formula, symmetry, functional, magnetic moment [μB per atom]
ZnFe5O9, P-1, r²SCAN+U, 0.3
NaAu4In2, I4/mmm, MS2, 0.0
TiV2Mn2Co, P-3m1, r2SCAN meta-GGA, 0.2
Na11Zr24N36, P-31m, r2SCAN meta-GGA, 0.0
PbInF7, Pmmn, HSE06+D3, 0.0
InSb, P-3m1, r²SCAN+rVV10, 0.0
NpAl3, Pm-3m, r2SCAN meta-GGA, 0.0
KLaTe2, I4/mcm, r²SCAN+rVV10, 0.0